Mo3W4 (I4/mmm, tetragonal)
functional: DFT (r2SCAN)
density: 15.39 g/cm³
energy above competing phases: 6 meV/atom
cohesive energy: 6.97 eV/atom
states at Fermi level: 0.48 per eV per atom

CrB-type AlHf
functional: DFT (r2SCAN)
density: 9.09 g/cm³
energy above competing phases: 20 meV/atom
cohesive energy: 5.43 eV/atom
states at Fermi level: 0.51 per eV per atom
lab value: density 9.042 g/cm³ (X-ray)

Zr4SrTe8 (C2/m, monoclinic)
functional: r²SCAN+rVV10
density: 5.51 g/cm³
energy above competing phases: 44 meV/atom
cohesive energy: 4.71 eV/atom
states at Fermi level: 0.42 per eV per atom

ZnMg3Sc4 (P4/mmm, tetragonal)
functional: DFT (r2SCAN)
density: 3.00 g/cm³
energy above competing phases: 10 meV/atom
cohesive energy: 2.96 eV/atom
states at Fermi level: 0.97 per eV per atom

RuTcZr2 (Fm-3m, cubic)
functional: DFT (r2SCAN)
density: 9.10 g/cm³
energy above competing phases: -11 meV/atom
cohesive energy: 6.58 eV/atom
states at Fermi level: 0.41 per eV per atom

Nb2SrO4 (Pbcm, orthorhombic)
functional: r²SCAN+rVV10
density: 6.02 g/cm³
energy above competing phases: -23 meV/atom
cohesive energy: 6.78 eV/atom

AcGe2 (I4_1/amd, tetragonal)
functional: DFT (r2SCAN)
density: 7.87 g/cm³
energy above competing phases: -16 meV/atom
cohesive energy: 4.47 eV/atom
states at Fermi level: 0.38 per eV per atom

HfZn3 (P63/mmc)
functional: r²SCAN+rVV10
density: 10.07 g/cm³
energy above competing phases: 9 meV/atom
cohesive energy: 3.17 eV/atom
states at Fermi level: 0.44 per eV per atom

GdMn3V4O12 (Im-3)
functional: DFT (r2SCAN)
density: 5.84 g/cm³
energy above competing phases: 23 meV/atom
cohesive energy: 5.94 eV/atom
states at Fermi level: 0.41 per eV per atom

high-temperature WLa2O6
functional: DFT (r2SCAN)
density: 6.82 g/cm³
energy above competing phases: 7 meV/atom
cohesive energy: 6.92 eV/atom

V2PtC (P63/mmc)
functional: DFT (r2SCAN)
density: 10.96 g/cm³
energy above competing phases: 21 meV/atom
cohesive energy: 6.30 eV/atom
states at Fermi level: 0.56 per eV per atom

ZrCs2Cl4F2 (C2/m, monoclinic)
functional: rev-vdW-DF2
density: 3.38 g/cm³
energy above competing phases: 24 meV/atom